First-principles data

| Formula | System | Method | Remark | a_iso(²⁷Al) [MHz] | ²⁷Al anisotropic hyperfine constant b (A∥ = a + 2b) [MHz] |
|---|---|---|---|---|---|
| aluminum nitride | Ge–Ge complex (Ge(Al)–Ge(Al)), charge +1, spin 1/2, about Cs symmetry, nucleus: Al with 4 N at 1.87 to 1.89 Å, 3.17 Å from the atom with the most spin, mean of 2 alike | PBEsol on HSE06 geometries | this charge is never the stable one; the isotropic part lacks core polarization | -6.25 | -0.37 |